Calculated properties

With r²SCAN+rVV10, we obtain for the band of the rock of CH3 bonded to N (mixed with the rock of CH3 bonded to C; the lower in wavenumber of 2 such; 2 modes per cell) at the reacting site before the step O-Hf(NEtMe)(OH)2* + H2O → O-Hf(OH)3* + HNEtMe (earlier: Hf(NEtMe)4 binds at O-H and loses NEtMe as HNEtMe, then H2O replaces the grafted group's NEtMe with OH, releasing HNEtMe (twice)) on alpha-cristobalite SiO2 (101) surface carrying 4.9 × 10¹⁴ single silanols/cm² (1.6 nm² cell) a relative weight of the specified vibration in the band of 52 %.

Calculations on rock-salt MgO:Zr with 2 Zr substituting for Mg and 2 Mg vacancies, 16 formula units (lowest arrangement found, stress-free, space group C2/m, pseudocubic axes a ≤ b ≤ c, single domain at 0 K and fixed strain) with DFT (PBEsol) (remark: not checked against measurements; r2SCAN+rVV10 misses the rise in permittivity seen in real (Be,Mg)O films) yield an εr along c between E = −1 and +1 MV/cm of 14.7, a polarization change ΔP along c under an applied field of 1 MV/cm of 1.22 μC/cm² and a c-axis energy storage density (ESD) at 1 MV/cm of 0.61 J/cm³.

With ωB97M-V//r²SCAN+rVV10, we obtain for the ligand transfer F* + Al(C2H5)3 → C2H5* + AlF(C2H5)2, which hands C2H5 to a top Al atom (originally bonded to 5 F) on fivefold-coordinated site on the α-AlF3 (01-12) surface (1.92 nm² cell) (remark: not checked against measurements; the product has a lower form) a ΔE_rxn (separated reactants → separated products) of 0.97 eV and a ΔE_des of the gaseous product of 2.40 eV.

With HSE06 hybrid DFT, we obtain for a F_O center in alpha-quartz GeO2 (net spin 1 μB at charge 0 and 0 μB at charge -1, in a metastable form at charge 0) (remark: one charge is never the lowest (negative U); it has rearranged away from the named sites; the carrier moves to other atoms on the way, and a lower barrier may exist; one vibration describes it poorly; such barriers missed their lab check, and real ones can be far lower) a ΔEb for hole capture, q = -1 (classical, from potential energy curves along the configuration coordinate) of 0.89 eV and a Marcus barrier for hole capture in charge state -1 of 0.26 eV.

With HSE06 on r²SCAN+rVV10 geometries, we obtain for a 6-layer stack of BN in Ab Ca Ab Bc Ab Bc stacking (sites lettered from the bottom, anions in capitals) (remark: not checked against measurements) a fraction of the CBM probability density in layer 5 from the bottom of 14 % and a fraction of the CBM probability density in layer 6 from the bottom of 4 %.

With DFT (PBEsol), we obtain for the band of the Si-N stretch of NH2 bonded to Hf and Si (2 modes per cell) at the reacting site after the step N-HfCl(NH2)2* + NH3 → N-Hf(NH2)3* + HCl (earlier: HfCl4 binds at N-H and loses Cl as HCl, then NH3 replaces the grafted group's Cl with NH2, releasing HCl (twice)) on β-Si3N4(0001) with 6.0 NH2 and 6.0 NH per nm² (1.5 nm² cell) (remark: not checked against measurements; the product may have lower forms; less sure, as it couples to atoms that were held; rough, from few k-points) an IR intensity per cell summed over both in-plane directions of 160 km/mol.

With HISS, we obtain for the oxygen-vacancy–fluorine complex near the interface of a-SiO2-capped β-Ga2O3(-201) (1.0 Å into the β-Ga2O3 from interface 1) (remark: one site in one model; not checked against measurements) a passivation reaction energy (negative if exothermic) exchanging atoms with F2 molecules (Fermi level at mid-gap of β-Ga2O3) of -4.30 eV and a passivation reaction energy (negative if exothermic) from HF, releasing 1/2 H2 (Fermi level at mid-gap of β-Ga2O3) of -1.26 eV.

With HISS, we obtain for N_O near the a-Al2O3/a-In3GaZn2O8 interface (0.1 Å into the amorphous In3GaZn2O8 from interface 1) (remark: one site in one model; the glass itself may hold the carrier; includes a wider rearrangement of the stack; an unsure charge correction; its depth differs with its charge; the same calculation in HSE06 missed its lab check) a (+4/+3) charge transition level above the a-In3GaZn2O8 VBM of 2.38 eV, a (+4/-1) charge transition level above the a-In3GaZn2O8 VBM of 2.60 eV and a (+3/-1) charge transition level above the a-In3GaZn2O8 VBM of 2.66 eV.

With optB88-vdW//rev-vdW-DF2, we obtain for the reaction Al(CH3CH(CH2)CH3)2* + ZrCp2Cl2* → Al(CH3CH(CH2)CH3)2Cl* + ZrCp2Cl* on Al-terminated D023-ZrAl3(110) (remark: this method puts whole depositions too far uphill) a surface reaction energy ΔE, each adsorbate in its own cell of -0.40 eV.

Calculations on a Pt_Si-Li_i pair in diamond cubic Si in Fd-3m (net spin 0 μB at charge +1 and 1 μB at charge 0) with HISS (remark: the spin is unsure; this method missed its lab check) yield a donor level (+/0) above Ev of 0.62 eV and a donor level (+/0) below Ec of 0.80 eV.

With rev-vdW-DF2, we obtain for the reaction CH2CHCHCH2* → CH2CHCHCH* + H* on Rh(100) (remark: not checked against measurements) a surface reaction energy ΔE, each adsorbate in its own cell of 0.01 eV.

Calculations on an O atom (of a hydroxyl; neighbours In at 2.23 Å (which has 6 O), In at 2.26 Å (6 O), In at 2.48 Å (6 O); H at 0.977 Å; 0.98 Å from the defect) at interstitial H (charge -1; as a hydroxyl; nearest metals In at 2.4 Å, In at 2.7 Å, In at 2.8 Å, Ga at 2.9 Å and In at 3.4 Å) in a-InGaZnO (In:Ga:Zn = 10:1:1) with r²SCAN ΔSCF (remark: a learned potential made the glass; the structure isn't a minimum in HSE06; it may ionize in a larger cell; metals trap two of the electrons, and in HSE06 such forms are almost never as stable as charge +1; includes a lasting rearrangement of the glass; without the cell's charged background, about 0.2 eV higher per unit of positive charge) yield an EB(O 1s) − ⟨EB(O 1s, defect-free film)⟩ of 1.54 eV.

Calculations on the surface reaction SiCl4* → SiCl3* + Cl* on NiSi (111), Ni/Si-terminated, carrying 1.9 EtCp per nm² beforehand (1.54 nm² cell) with harmonic transition-state theory on RPBE//rev-vdW-DF2 (remark: may be too fast, as any rise to the separated fragments isn't counted; the reactant is unbound in this method, so this means little) yield a log10 kf(200 °C) in s⁻¹ of 1.4, a log10 kf(300 °C) in s⁻¹ of 3.3 and a log10 kf(400 °C) in s⁻¹ of 4.7.

Calculations on a Ga atom (neighbours O at 1.81, 1.84 and 1.86 Å; nearest metal Ga at 2.84 Å; 1.74 Å from the defect) with the most spin in its sphere at an O vacancy with one H 2.3 Å away (charge 0; as H on metal; the missing O was bonded to 3 Ga; the metals nearest to the vacant site are Ga at 1.6 Å, Ga at 1.7 Å, Ga at 1.9 Å, Zn at 3.2 Å and Ga at 3.3 Å) in amorphous gallium zinc oxide with an atomic Ga:Zn ratio of 5:1 with HSE06 on r²SCAN geometries (remark: not checked against measurements; a learned potential made the glass; this method's Ga and In couplings were 30 to 70% too small in two measured radicals; the isotropic part lacks core polarization; this form is never the stable one in HSE06) yield an isotropic hyperfine parameter for ⁶⁹Ga of 1664 MHz, a gallium-69 principal hyperfine value of least magnitude of 1599 MHz, an intermediate-magnitude principal component of the gallium-69 hyperfine interaction of 1600 MHz and a principal ⁶⁹Ga hyperfine coupling constant of largest magnitude of 1792 MHz.

Calculations on an ordered monolayer of the thiol C12H23F3S (R-SH → RS* + H*, R = 12,12,12-trifluorododecyl, H* on a surface anion) on bare (-111) surface of the monoclinic polymorph of ZrO2 (2.25 molecules per nm², 1 per cell) with r²SCAN+rVV10 on rev-vdW-DF2 geometries (remark: this kind of calculation missed its lab check; such changes were mostly too negative) yield a work function shift ΔΦ on coating (vacuum-level step, excluding band bending) of -0.29 eV.

With r²SCAN+rVV10, we obtain for a neutral S atom on Si's site in bromine-passivated silicon (001) surface with 2×1 periodicity (2.36 nm² cell) (remark: this method missed its lab check; includes a rearrangement of the surface; other bonds change too) an E(top layer) − E(layer 9) of 0.00 eV.

With LAK + defect scattering theory, we obtain for interstitial N next to a vacancy of Al in Al2Lu in Fd-3m (remark: not checked against measurements) a specific residual resistivity (dilute limit) of 45.6 μΩ cm per at.%.

With HSE06 + transition-state theory with r²SCAN prefactors, we obtain for H interstitial in amorphous In-Ga-Zn-O (In:Ga:Zn = 1:4:1) (mean over sites) (remark: a learned potential made the glass; not checked against measurements; in r2SCAN it would probably ionise first at some sites; a larger cell would probably lower r2SCAN's barrier at some sites) an order of magnitude (log10) of the per-second rate of the lowest-barrier hop from H on metal to hydroxyl at 100 °C, charge -1 of -2.5 and an order of magnitude (log10) of the per-second rate of the lowest-barrier hop from H on metal to hydroxyl at 250 °C, charge -1 of 2.0.

With r²SCAN molecular dynamics, we obtain for one impact of a neutral 35 eV Ar atom on clean (100) surface of TiN (incident along the normal, aimed at a point 0.1 Å from the middle of the widest gap between the top atoms, on a line that passes 1.40 Å from N at the top and 1.58 Å from N at the top, slab at 0 K) (remark: not checked against measurements; one trajectory, not a mean) a final kinetic energy of the scattered Ar atom of 6.84 eV, an Ar energy retention on reflection of 19.5 %, an exit angle of the scattered Ar from the surface normal of 4 ° and an angular deflection of the scattered argon from its initial direction of 176 °.

Calculations on a N_i center in HfSi2 in Cmcm with RPBE (remark: not checked against measurements) yield a defect formation energy relative to the lowest-energy N site at the Hf-rich limit where a native defect becomes spontaneous of 0.69 eV, a defect formation energy relative to the lowest-energy N site at the Si-rich limit where a native defect becomes spontaneous of 1.11 eV and a formation energy relative to the most stable N site, at the midpoint of the chemical potential range of 0.26 eV.

With HSE06 on r²SCAN+rVV10 geometries, we obtain for a parallel bilayer of H-WTe2 on HfS2 in AbC AbA stacking (sites lettered from the bottom, anions in capitals, strained to a common lattice) (remark: not checked against measurements; rough, as the gap is nearly or fully closed) a calculated VBM–CBM gap of 0.1 eV.

Calculations on an O atom (neighbours Ga at 1.82 Å (which has 4 O), Ga at 1.88 Å (4 O), Zn at 1.99 Å (4 O)) in amorphous Ga-Zn oxide (Ga:Zn = 2:1) (defect-free, quenched sample 6, 1 eV broadening, energy scale calibrated to ZnO's measured peak) with LAK with a full core hole on r²SCAN geometries (remark: not checked against measurements; a learned potential made the glass) yield an O K-edge absorption intensity at the top of peak 1 of 3 (as a cross section) of 1.29 Mb, an O K-edge XAS peak cross-section (peak 2 of 3) of 0.76 Mb and a σ_abs at the 3rd of 3 O K-edge peaks of 0.65 Mb.

Calculations on a Ga atom (neighbours O at 1.80, 1.85, 1.87 and 1.89 Å; nearest metal Ga at 3.25 Å; 2.45 Å from the defect) at interstitial H (charge +1; as a hydroxyl; nearest metals In at 2.5 Å, Ga at 2.5 Å, Zn at 2.9 Å, In at 2.9 Å and In at 3.1 Å) in a-InGaZnO (In:Ga:Zn = 5:1:3) with r2SCAN meta-GGA (remark: such values missed their lab check; a learned potential made the glass; includes a lasting rearrangement of the glass) yield a C_Q(⁷¹Ga) of -15.5 MHz and a quadrupole asymmetry parameter η of 0.66.

Calculations on gaseous PtMe2(PMe3)⁺ (doublet, cation of: dimethyl(trimethylphosphine)platinum) with ωB97X-D3(BJ) yield a Hirshfeld atomic charge of Pt of 0.39 e, a lowest sum of Hirshfeld atomic charges over one CH3 ligand of 0.00 e, a most positive Hirshfeld partial charge among the CH3 ligands of 0.04 e, a sum of Hirshfeld atomic charges over the trimethylphosphine ligand of 0.57 e, a Hirshfeld Nα − Nβ for the Pt atom of 0.50 and a Hirshfeld spin population per methyl ligand (minimum value) of 0.02.